Simulation summary

gas-phase ion-pair formation e⁻ + MoO(OMe) → MoO⁻ + OCH3⁺ (rearranged) + e⁻ | ωB97M-V//ωB97X-D3(BJ) (remark: not checked against measurements; a ground state's spin is unsure) | thermodynamic threshold energy at 0 K: 10.45 eV
the gas-phase dissociative electron attachment e⁻ + PH(NH2) → P(NH2)⁻ + H | r²SCAN-D4//ωB97X-D3(BJ) (remark: not checked against measurements; a structure keeps a stray imaginary mode) | thermodynamic threshold energy at 0 K: 2.67 eV
dissociative (e,2e) reaction of gas-phase CH3CHF leading to neutral CH3CF and the H⁺ ion, parent molecule: 1-fluoroethyl radical | CCSD(T)//ωB97X-D3(BJ) (remark: not checked against measurements) | thermodynamic threshold energy at 0 K: 17.31 eV
dissociative (e, 2e) ionization of an isolated InH3(CO) molecule into free CO and the loosely bound complex InH3⁺ | ωB97M-V//ωB97X-D3(BJ) (remark: not checked against measurements) | thermodynamic threshold energy at 0 K: 9.87 eV